Simulation summary

Compound & Space group & Case & Theory & Remark & Result \\
\hline
diamond cubic Si & Fd-3m & interstitial Ge, net spin 0 μB at charge +2 and 1 μB at charge +1 & HSE06 + one-dimensional multiphonon theory & one charge is never the lowest (negative U); from an extrapolated curve; near or past the s-wave limit, so it only shows fast capture; such values missed their lab check badly, and real capture can be far faster & direct multiphonon capture cross-section at 300 K (electron capture at charge +2) 4.6e-13 cm²; direct multiphonon capture cross-section at 150 K (electron capture at charge +2) 2.2e-13 cm²; direct multiphonon capture cross-section at 450 K (electron capture at charge +2) 5.5e-13 cm²; direct multiphonon capture coefficient at 300 K (electron capture at charge +2) 9.6e-06 cm³/s; activation energy of the capture cross-section near 300 K (electron capture at charge +2) 0.02 eV \\
the reaction Mo(C6H6)2* → Mo(cyclo[CCHCHCHCHCH])(C6H6)* + H* on Mo(110) precovered with 4.6 NH per nm² & - & 1.75 nm² cell & optB88-vdW//rev-vdW-DF2 & the same calculation in rev-vdW-DF2 missed its lab check on clean surfaces' barriers; any barrier to entering the layer is left out & energy of the transition state relative to the gas-phase reactant -0.38 eV \\
elementary step cyclo[CH(SiCl$_2$)CHCHCHCH]* → cyclo[CH(SiCl)CHCHCHCH]* + Cl* on the Co/Si-terminated CoSi(100) surface & - & - & rev-vdW-DF2 & this method missed its lab check & activation barrier from the adsorbed reactant 0.11 eV \\
beta-silicon nitride & - & zinc on the silicon site, M$_{tot}$ = 1 μ_B at q = +1, M$_{tot}$ = 2 μ_B at q = 0 & HSE06 & the spin is unsure; a lower electronic state was found; one vibration describes it poorly; such values missed their lab check & effective phonon energy (charge +1, along the +1/0 configuration coordinate) 84 meV; Huang Rhys factor (charge 0, from the geometry of charge +1) 110; effective phonon energy (charge 0, along the +1/0 configuration coordinate) 36 meV; emission width at 0 K (electron capture at charge +1) 0.88 eV \\
Au_ad on free-standing puckered single-layer GeSe & - & - & r2SCAN+rVV10 + spin-orbit coupling & such values missed their lab check & transition level above valence band (+1/0) 0.45 eV; transition level below conduction band (+1/0) 1.12 eV; transition level relative to the vacuum level (+1/0) -4.52 eV; transition level above valence band (0/-1) 0.92 eV; transition level below conduction band (0/-1) 0.65 eV; transition level relative to the vacuum level (0/-1) -4.05 eV \\
monoclinic (P21/c) Hf0.5Zr0.5O2 with La on 6.25% of the cation sites and P on 6.25% of the cation sites & - & stress-free, one quasi-random Hf14Zr14La2P2O64 cell & r2SCAN+rVV10 & not checked against measurements & mean optical permittivity 4.56 \\
initially clean Al(111) after adsorption of 10.9 F atoms per nm² & - & 0.83 nm² slab cell & r2SCAN+rVV10 & a rebuilt layer, which a real surface needn't reach; from a provisional projection & mean F-Al ICOHP (added F bonded to 2 Al, with at least one of those over 0.6 Å above it) -4.70 eV; mean F-Al bond order ICOBI (added F bonded to 2 Al, with at least one of those over 0.6 Å above it) 0.36 \\
oxygen interstitial (O_i) in low-density amorphous InGaZnO$_4$, density 5.53 g/cc & - & at a site where it rests at charge 0 as a peroxide ion, with O bonded to Ga at 1.91 Å, Zn at 2.02 Å, and O bonded to Zn at 1.90 Å, In at 2.20 Å, Fermi level at the conduction band minimum, against ½O2 & HSE06 & a learned potential made the glass; not checked against measurements, and a related check on crystals missed; a single hole may be bound too weakly; one site in one model; includes a lasting rearrangement of the glass; a lower form of another sort isn't counted & formation energy (charge -1) 0.32 eV \\
phosphosilicate glass with one P to eight Si (modelled as Si32P4O74) & - & one H2 molecule, at one cell's bottleneck, in a ring of 9 Si, 2 P and 11 O atoms, centred 1.42 Å from the nearest atom of the undisturbed glass, closest contact H to O 1.98 Å, at the transition state & r2SCAN+rVV10 & the glass is a bond-switching model & harmonic wavenumber of the guest with the glass held still (highest mode) 4410 cm-1; harmonic wavenumber of the guest with the glass held still (2nd highest mode) 750 cm-1; harmonic wavenumber of the guest with the glass held still (3rd highest mode) 400 cm-1; harmonic wavenumber of the guest with the glass held still (4th highest mode) 380 cm-1; harmonic wavenumber of the guest with the glass held still (5th highest mode) 260 cm-1 \\
aqueous-phase reaction of GeH$_3$-OH with HF and H$_3$O⁺ that breaks the Ge–O bond & - & 1 M pre-complexed etchant, +3 explicit H2O, associative route & r2SCAN-D4/SMD//B3LYP-D4 & this method missed its lab check; the change with temperature is unreliable; rough, as its top isn't a saddle & log10 of the Eyring rate per bond in s⁻¹ (80 °C, 1 mol/L of preassociated etchant) 9.4 \\
methylated amorphous SiO2 (a model of SiOCH), with 2.8 Si-CH3 and 1.4 OH per nm² & - & reaction O-H* + BuCN → O-(BuCN·H)* (BuCN = pentanenitrile), 1.45 nm² cell & HSE06-D3(BJ)//r2SCAN+rVV10 & r2SCAN+rVV10 missed its lab check on barriers; one patch of a glass that a learned potential made; the slab may have a lower form & activation barrier (from the adsorbed state) 2.30 eV; transition-state energy (relative to the separated reactants) 1.30 eV \\
surface reaction CH$_3$CH$_2$CH$_3$_ads → CH$_3$CH$_2$CH$_2$_ads + H_ads on single-crystal Rh(211) & - & - & RPBE//rev-vdW-DF2 & not checked against measurements & reaction energy (each species adsorbed separately) -0.05 eV \\
AlF$_2$I* on Al/Rh-terminated RhAl(110) & - & - & optB88-vdW//rev-vdW-DF2 & the same calculation in rev-vdW-DF2 missed its lab check; a pose with a barely broken bond is lower; some starts fell apart, so it may be short-lived & adsorption energy (negative if bound) -2.13 eV; formation energy (against Al(s), HF(g), HI(g) and H2(g)) -5.82 eV \\
amorphous phase of In-Ga-Zn-O with 1:1:4 cation stoichiometry & - & O atom (neighbours Zn at 1.91 Å (which has 4 O), Zn at 1.99 Å (4 O), Zn at 2.06 Å (4 O), In at 2.17 Å (6 O)), pristine structure from quench run 2, 1 eV line broadening, absolute energy scale set by the measured peak of ZnO & r2SCAN with a full core hole & not checked against measurements; a learned potential made the glass & peak cross-section of the O K-edge absorption (1st of 3 peaks) 1.32 Mb; peak cross-section of the O K-edge absorption (2nd of 3 peaks) 0.89 Mb; peak cross-section of the O K-edge absorption (3rd of 3 peaks) 0.55 Mb \\
O interstitial in 1:2:1 (In:Ga:Zn) amorphous In-Ga-Zn oxide & - & avg. over sites & HISS & a learned potential made the glass; not checked against measurements, and a related check on crystals missed & transition level below conduction band (0/-2) 1.55 eV; transition level above valence band (0/-2) 2.13 eV \\
TiN(111) with θ(O) = 1 at the next N sites and θ(H) = 1/3 on top of the O & - & reaction O-H* + MoO2Cl2 → O-MoO2Cl* + HCl at a full inhibitor layer of trimethoxy(propyl)silane (bound by Si(nPr)(OMe)3 + H* → SiC5H13O2* + CH4O; 1.8 per nm²), surface cell area 1.62 nm², p = 10 Pa & transition-state theory on rev-vdW-DF2//r2SCAN+rVV10 & not checked against measurements; from a constrained structure, not a true saddle; other bonds change too; the products lie above the transition state; with estimated vibrations & log10 of the reaction probability per collision (400 °C) -4.6 \\
a free-standing (011) film of 8 cation layers cut from polar orthorhombic (Pca21) ZrO2 & - & polar axis c, with 2 × (F⁻ added on the positive face and O replaced by F on the negative face) per 38 Å² cell & r2SCAN+rVV10 & not checked against measurements; includes the effect of the field from its faces' net charge; it may have no barrier to the lower form; rough, as the bare film leaves this phase; only metastable & energy change from the bare film (per pair of charges put on the faces, taking up HF and giving off H2O, negative if favorable) -1.935 eV \\
polar orthorhombic (Pca21) ZrO2 with Dy on 6.25% of the cation sites and compensating vacancies on 1.56% of the O sites & - & stress-free, one quasi-random Zr30Dy2O63 cell, uniform polarization reversal through the tetragonal structure & HSE06 on r2SCAN+rVV10 geometries & not checked against measurements & switching barrier 31.6 meV per formula unit \\
cubic indium oxide & - & cobalt on the indium site, In position of site symmetry S$_6$, charge state 0, defect density 1E20/cm³ & PBEsol (partly with r2SCAN force constants) + T-matrix and Boltzmann transport & the same calculation in r2SCAN missed its lab check & mean phonon-defect scattering rate from the force-constant change alone (0.5 THz) 0.012 ns⁻¹; mean phonon-defect scattering rate from the force-constant change alone (1 THz) 0.15 ns⁻¹; mean phonon-defect scattering rate from the force-constant change alone (1.5 THz) 0.71 ns⁻¹; mean phonon-defect scattering rate from the force-constant change alone (2 THz) 2.5 ns⁻¹; mean phonon-defect scattering rate from the force-constant change alone (3 THz) 26 ns⁻¹; mean phonon-defect scattering rate from the force-constant change alone (4 THz) 38 ns⁻¹ \\
second transition state in the aqueous oxidation of the Si-Si bond of SiH-Si across the dimer of a nine-atom cage cut from Si(100) and capped with H (a cluster model of silicon) by HO2⁻ & - & 3 further explicit waters, etchant at 1 mol/L, multistep oxidation; at this point: Si-O forms, Si-Si breaks and O-O breaks & B3LYP-D4/C-PCM & - & Si-Si distance (bond to the leaving group) 2.587 Å; magnitude of the imaginary frequency 391 cm-1; Si-O distance (forming bond) 2.605 Å; angle between the forming bond and the bond to the leaving group 40 degrees \\
a 3-atom Ru cluster on bare β-Mo2N(001) & - & lowest form found, unreacted with the surface & r2SCAN+rVV10 & this method missed its lab check; rests on an intact structure that is metastable against reacting with the surface; the slab's magnetism may be an artefact & binding energy per atom against isolated adatoms (positive if bound) 0.15 eV; energy to detach one atom as an isolated adatom 0.61 eV; energy per atom relative to the bulk metal 1.47 eV; binding energy per atom against free atoms (positive if bound) 5.20 eV \\
gaseous WF5I & - & - & ωB97X-D3(BJ) & - & dipole moment 1.58 D \\
4H-silicon carbide & P6$_3$mc & iron interstitial, 4H polytype, +2 charge state, defect concentration 1×10²⁰ cm⁻³, free-carrier scattering neglected, directionally averaged & HSE06 (partly with r2SCAN force constants) + T-matrix and Boltzmann transport & the same calculation in r2SCAN missed its lab check on dopants that give free carriers; the defect's scattering is probably a little low & lattice thermal conductivity at 200 K 390 W/(m K); lattice thermal conductivity at 400 K 170 W/(m K); lattice thermal conductivity at 600 K 114 W/(m K) \\
Al–As pair (neutral atoms, isolated) & - & μ < 0 if As is δ−, lowest-energy electronic solution found & scalar-relativistic r2SCAN & - & dipole moment (0.2 Å apart) -0.36 D; dipole moment (0.25 Å apart) -0.45 D; dipole moment (0.3 Å apart) 0.57 D; dipole moment (0.35 Å apart) -0.75 D; dipole moment (0.4 Å apart) 1.11 D; dipole moment (0.45 Å apart) 1.71 D \\